Calculated properties

Within vdW-DF, Y3Ru2Ge4 (C2/m) is found to have a DOS within ~0.2 eV of E<sub>F</sub> of 0.477 states/eV per atom. Within optB88-vdW, the (110) facet of Hf<sub>5</sub>Rh<sub>4</sub>Cu (P4/mmm, no. 123) (6.9 Å thin film) is found to have a DOS within ~0.2 eV of E<sub>F</sub> of 0.659 states/eV per atom. The (111) facet of TaH<sub>2</sub> (Fm-3m, no. 225) (20.8 Å thin film) was studied in DFT-PBEsol, where its DOS within ~0.2 eV of E<sub>F</sub> equals 0.334 states/eV per atom. Within DFT-r2SCAN, a (001) film of NdTe (about 10 Å thick, with Y for the outermost Nd) is found to have a DOS within ~0.2 eV of E<sub>F</sub> of 1.065 states/eV per atom, a spin polarization near the Fermi level of 63.94 % and a maximum local spin moment of 3.071 Bohr magnetons. Within DFT-PBEsol, Co2AgAl (P3m1) is found to have a DOS within ~0.2 eV of E<sub>F</sub> of 0.805 states/eV per atom, a Fermi-surface average of v<sub>F</sub> of 2.904 10⁵ m/s, a spin polarization near the Fermi level of -48.19 %, a Hill shear modulus of 56.86 GPa, an E<sub>Hill</sub> of 151.8 GPa and a stiffness matrix element C11 of 230.0 GPa. The (001) facet of Rh<sub>2</sub>Zn (I4/mmm, no. 139) (21.9 Å thin film) was studied in LDA+SOC, where its DOS within ~0.2 eV of E<sub>F</sub> equals 1.483 states/eV per atom. The (001) facet of TiAl<sub>12</sub> (Im-3, no. 204) (7.6 Å thin film) was studied in DFT-PBEsol, where its DOS within ~0.2 eV of E<sub>F</sub> equals 0.413 states/eV per atom. Within DFT-r2SCAN, the (11-20) surface of YScCu2Ga2 (P-3m1) (4.2 Å film) is found to have a DOS within ~0.2 eV of E<sub>F</sub> of 0.885 states/eV per atom. Hf<sub>2</sub>Nb<sub>2</sub>Zn (I4/mmm, no. 139) was studied in MS-B86bl, where its DOS within ~0.2 eV of E<sub>F</sub> equals 1.001 states/eV per atom. An isolated sheet of ZrNbSe<sub>4</sub> (P2/m, no. 10) (2-layer-thick film) was studied in HSE06+D3(BJ), where its DOS within ~0.2 eV of E<sub>F</sub> equals 0.354 states/eV per atom. Within DFT-r2SCAN, Ir3RhCo4 (R3m) is found to have a DOS within ~0.2 eV of E<sub>F</sub> of 0.968 states/eV per atom, a spin polarization near the Fermi level of -30.21 % and a maximum local spin moment of 2.062 Bohr magnetons. Within DFT-r2SCAN, BaCuGe<sub>3</sub> (I4mm, no. 107) is found to have a DOS within ~0.2 eV of E<sub>F</sub> of 0.197 states/eV per atom. Within DFT-HSE06, the (11-20) surface of Ti2VC (P63/mmc) (4.4 Å film) is found to have a DOS within ~0.2 eV of E<sub>F</sub> of 0.364 states/eV per atom. Within rVV10, an isolated sheet of Zr<sub>4</sub>Se<sub>3</sub>Te<sub>5</sub> (Pm, no. 6) (2-layer-thick film) is found to have a DOS within ~0.2 eV of E<sub>F</sub> of 0.222 states/eV per atom. Within r2SCAN+SOC, the (10-11) facet of Ta<sub>6</sub>Zn<sub>7</sub> (R-3m, no. 166) (4.3 Å thin film) is found to have a DOS within ~0.2 eV of E<sub>F</sub> of 0.784 states/eV per atom. The (101) surface of Ta4NiP (P4/mcc) (7.6 Å film) was studied in rMS-RPBEl, where its DOS within ~0.2 eV of E<sub>F</sub> equals 0.896 states/eV per atom. Within DFT-PBEsol, the (11-20) facet of Fe<sub>5</sub>Si (P-3m1, no. 164) (3.9 Å thin film) is found to have a DOS within ~0.2 eV of E<sub>F</sub> of 1.057 states/eV per atom, a spin polarization near the Fermi level of -45.30 % and a maximum local spin moment of 2.446 Bohr magnetons. The (001) surface of MnAlSi (P4/nmm) (11.4 Å film) was studied in v2-sregTM, where its DOS within ~0.2 eV of E<sub>F</sub> equals 0.372 states/eV per atom, its spin polarization near the Fermi level equals -3.52 % and its maximum local spin moment equals 1.857 Bohr magnetons. Within DFT-PBEsol, the (100) surface of ScTiN (Pnma) (10.6 Å film) (remark: doubtful: the cells may differ in a second way, such as a distortion that only some of them made, so their differences needn't come from the stated change) is found to have a DOS within ~0.2 eV of E<sub>F</sub> of 0.861 states/eV per atom. Within r2SCAN+rVV10, the (100) facet of VSiSb (P4/nmm, no. 129) (5.3 Å thin film) (remark: doubtful) is found to have a DOS within ~0.2 eV of E<sub>F</sub> of 0.353 states/eV per atom. The (110) facet of PdAl<sub>2</sub> (Fm-3m, no. 225) (18.7 Å thin film) was studied in DFT-PBEsol, where its DOS within ~0.2 eV of E<sub>F</sub> equals 0.389 states/eV per atom. Within MS0, the (110) facet of Rh<sub>5</sub>Pt (P4/mmm, no. 123) (7.6 Å thin film) is found to have a DOS within ~0.2 eV of E<sub>F</sub> of 1.784 states/eV per atom. Within HSE12, an isolated sheet of InAlTe<sub>3</sub> (R3m, no. 160) (1-layer slab) is found to have a DOS within ~0.2 eV of E<sub>F</sub> of 0.104 states/eV per atom. Within r2SCAN+SOC, the (110) facet of MgInSnBi (P4mm, no. 99) (14.6 Å thin film) (remark: doubtful) is found to have a DOS within ~0.2 eV of E<sub>F</sub> of 0.387 states/eV per atom. The (100) facet of D0a TiCu<sub>3</sub> (4.3 Å thin film) was studied in DFT-HSE06, where its DOS within ~0.2 eV of E<sub>F</sub> equals 0.696 states/eV per atom. Within rev-vdW-DF2, the (100) facet of MoPd<sub>3</sub> (I4/mmm, no. 139) (3.8 Å thin film) is found to have a DOS within ~0.2 eV of E<sub>F</sub> of 1.261 states/eV per atom. Within HISS, the (110) facet of CoPtNi<sub>3</sub> (I4mm, no. 107) (5.5 Å thin film) is found to have a DOS within ~0.2 eV of E<sub>F</sub> of 0.253 states/eV per atom, a spin polarization near the Fermi level of -16.70 % and a maximum local spin moment of 2.128 Bohr magnetons. The (101) facet of Mg<sub>4</sub>Pt<sub>5</sub>Cu (P4/mmm, no. 123) (11.6 Å thin film) was studied in r2SCAN+SOC (remark: doubtful), where its DOS within ~0.2 eV of E<sub>F</sub> equals 0.336 states/eV per atom. Within DFT-PBEsol, the (10-10) facet of ZrIrP (P-62m, no. 189) (11.0 Å thin film) is found to have a DOS within ~0.2 eV of E<sub>F</sub> of 0.587 states/eV per atom. Within PBEsol+SOC, a (100) film of BaYb2NiO5 (about 7 Å thick, with Mn for the outermost Ni) (remark: doubtful; 4f moments left out) is found to have a DOS within ~0.2 eV of E<sub>F</sub> of 0.418 states/eV per atom, a maximum local spin moment of 3.275 Bohr magnetons and a magnitude of the largest atomic orbital magnetic moment of 0.044 Bohr magnetons. Within DFT-HSE06, the (10-11) facet of Ca<sub>4</sub>S<sub>3</sub> (R-3m, no. 166) (6.8 Å thin film) (remark: doubtful) is found to have a DOS within ~0.2 eV of E<sub>F</sub> of 0.277 states/eV per atom. The (001) surface of USb (Fm-3m) (12.2 Å film) was studied in TM, where its DOS within ~0.2 eV of E<sub>F</sub> equals 1.672 states/eV per atom, its spin polarization near the Fermi level equals 72.64 % and its maximum local spin moment equals 2.498 Bohr magnetons.